DFT results

Task: estimate the PBE+D4 result for Al3BN4 in P-43m.
Answer: K0 224 GPa

Q: What does PET-OMAD-S (machine-learned potential) give for Hf2ZrTi2N5 in Imm2 (+2% biaxial strain in the (001) plane)?
A: The E_strained − E_unstrained is 11.97 meV per atom and the mean in-plane stress (negative in compression) is 8.729 GPa.

Q: What does LDA give for Mo4Se3Te5 in P3m1 (remark: doubtful: the gap is so narrow that the bands may be crossed or inverted)?
A: The calculated minimum direct energy gap is 0.794 eV.

Q: What does GGA-PBEsol give for barium iron niobate in P4/mmm?
A: The enthalpy of formation is -2.6 eV per atom.

Q: What does MACE-MPA-0 (machine-learned potential) give for Ir2RuWO8 in Cmmm (remark: without LO-TO splitting)?
A: The ω_max(Γ) is 631 1/cm.

Q: What does GGA-PBEsol give for InScYN3 in Imm2?
A: The ΘD (elastic) is 579.2 K.

Task: estimate the HSE result for silica in I4_1/amd.
Answer: calculated energy band gap 8.2 eV
In the lab, SiO2 (hexagonal, P3121) shows a band gap of 8.9 eV (direct).

Q: What does GGA-PBEsol give for ScY3O6 in Cmc2_1?
A: The calculated minimum direct energy gap is 3.768 eV.

Q: What does PBE+D3(BJ) give for SrFI in P4/nmm (remark: doubtful: it relaxed to a cell whose proportions differ from the given one's by over 8%)?
A: The calculated minimum direct energy gap is 4.329 eV.

Q: What does GGA-PBEsol give for Ti2CaS4 in Fd-3m?
A: The calculated density is 2.949 g cm⁻³, the ⟨dNN⟩ is 2.504 angstrom, the a-axis length is 10.60 angstrom and the shortest interatomic distance involving Ti is 2.490 angstrom.

Q: What does rSCAN give for CsCl-type InPd?
A: The volume is 18 Å³ per atom.

Q: What does r²SCAN give for wurtzite indium arsenide (constrained to the InP lattice)?
A: The ⟨dNN⟩ is 2.555 angstrom and the average As-site bond length (4 nearest neighbors) is 2.556 angstrom.